Calculated properties

## TiS₃(001) covered by ScAl₃(110)
r²SCAN+rVV10 results
remark: this method failed a lab check: work of separation
work of separation: 1.79 J m-2